Simulation summary

With rVV10, we obtain for C₈H₁₄O₄ [#1] (biaxial ε_∥ = -1%, (010) plane) (remark: doubtful: the cell may not be fully relaxed) a strain normal to the (010) plane of 1.092 %.
With r2SCAN meta-GGA, we obtain for Ba₃SrCu₄O₈ (barium strontium copper oxide) [#8] (biaxial ε_∥ = +3%, (010) plane) a strain normal to the (010) plane of -1.837 %.
Calculations on SeO₂ [#26] (biaxial ε_∥ = +2%, (010) plane) with HSE06+D3 yield a strain normal to the (010) plane of -1.088 %.